DFT results

[DFT-HSE06] Si, interstitial hafnium atom (Hf_{i}), charge +2, spin 1, about C3v symmetry, nucleus: Si with 4 Si at 2.33 to 2.44 Å and 1 Hf at 2.56 Å, 2.56 Å from the atom with the most spin (remark: the ground state is unsure; the isotropic part lacks core polarization): ²⁹Si isotropic hyperfine coupling constant = 4.74 MHz, axial component b of the ²⁹Si hyperfine tensor (A∥ = a + 2b) = 1.06 MHz